First-principles data

Task: estimate the rev-vdW-DF2 result for the band of the Si-O stretch of OH bonded to Hf and Si (one mode per cell) at the reacting site before the step O-HfCl3* + iPrOH → O-HfCl2(OiPr)* + HCl (earlier: HfCl4 binds at O-H and loses Cl as HCl) on (101) surface of α-cristobalite SiO2 with 4.9 Q³ silanols/nm² (1.6 nm² supercell) (remark: such values missed their lab check in r2SCAN+rVV10; less sure, as it couples to atoms that were held).
Answer: harmonic wavenumber 800 cm-1